Q: What does PET-OMat-S (machine-learned potential) give for the vanadium tungsten carbide V2W2C3 (space group C2/m)?
A: The lowest zone-center optical phonon frequency (negative if imaginary) is 111.5 1/cm.

Task: estimate the MS-PBEl result for MgRh4Al3 intermetallic (space group Cmmm) (under biaxial strain of +1.5% in the (001) plane, other dimensions fixed).
Answer: D(E) averaged from about 0.2 eV below to about 0.2 eV above EF 0.179 states/eV per atom

Q: What does DFT (PBEsol) give for palmierite-type strontium orthovanadate (uniaxially strained by -0.75% along [1-100])?
A: The computed bandgap energy is 3.64 eV.
Measurements on unstrained Sr3V2O8 (rhombohedral, R-3m) find an optical gap of 3.85 eV (fundamental absorption boundary, optical absorption).

Q: What does PBE0-1/3 give for Al5As7Ga3P (space group Pm) (lattice parameters set to In3Al5PAs7 values)?
A: The computed bandgap energy is 2.69 eV.

Q: What does HSEsol give for STe2Zn3 (space group C222) ((001)-plane biaxial strain: -2.25%)?
A: The computed bandgap energy is 1.08 eV.

Task: estimate the MACE-MPA-0 (machine-learned potential) result for TaMoPt4 intermetallic (space group Pmmm).
Answer: GH 114.7 GPa, polycrystalline Young's modulus (Hill) 300.6 GPa, Poisson's ratio (Hill) 0.311, polycrystalline longitudinal sound velocity 4.752 km s⁻¹, transverse elastic wave velocity in the polycrystal 2.490 km s⁻¹ and Debye temperature from elastic constants 330.3 K

Task: estimate the hybrid DFT (HSE06) result for chalcopyrite BCuSe2 (space group I-42d).
Answer: computed bandgap energy 2.41 eV

Task: estimate the TPSS result for GaAl4P2As3 (space group R3m) (+1.8% shear strain between [11-20] and [0001]).
Answer: computed minimum direct energy gap 1.722 eV

Task: estimate the DFT (PBEsol) result for Ca2MgPd4Al3 intermetallic (space group P-4m2).
Answer: mean atomic volume 19.1 Å³ per atom

Q: What does MS1 give for chalcopyrite copper gallium disulfide ((110)-plane biaxial strain: -2.4%)?
A: The computed minimum direct energy gap is 1.303 eV.
Experiment gives unstrained CuGaS2 (chalcopyrite, I-42d) a band gap of 2.44 eV.

Task: estimate the MS1 result for PtAu2Cu4 (space group Cmmm).
Answer: mean atomic volume 13.8 Å³ per atom

Task: estimate the PBEsol+D3 result for In2BiAs (space group P-4m2).
Answer: ΔHf -0.03 eV/atom

Task: estimate the v2-sregTM result for the calcium iron iridium germanide Ca2FeIr4Ge3 (space group P-4m2).
Answer: D(E) averaged from about 0.2 eV below to about 0.2 eV above EF 0.547 states/eV per atom, spin polarisation in the vicinity of the Fermi level -29.89 % and largest on-site spin moment 2.856 Bohr magnetons

Q: What does rSCAN give for CdGeLi2Se2Te2 (space group Ama2) (remark: doubtful: it includes the strain energy of another functional's geometry)?
A: The ΔHf is -0.62 eV/atom.

Task: estimate the rVV10 result for the zirconium titanium selenide ZrTi4Se10 (space group P-3m1) (at 2 GPa).
Answer: D(E) averaged from about 0.4 eV below to about 0.4 eV above EF 0.391 states/eV per atom

Q: What does PET-OMAD-S (machine-learned potential) give for the copper gallium telluride CuGa2Te4 (space group I-42m) (initially I-42m)?
A: The ΔHf is -0.21 eV/atom.